Simulation summary

Task: estimate the r2SCAN-D4/SMD//B3LYP-D4 result for Si–O bond cleavage in Si(OH)3-OSiH3 (a cluster model of SiO2) by HF in aqueous solution (associative pathway, 4 additional explicit waters, etchant concentration 1 mol/L) (remark: this method missed its lab check; in ωB97M-V/SMD it lies below a neighboring minimum, so is no barrier from that side).
Answer: Gibbs energy of the second transition state relative to the separated reactants (H transfer, 25 °C) 33.6 kJ/mol and Gibbs energy of the third transition state relative to the separated reactants (Si-O breaks, 25 °C) 38.3 kJ/mol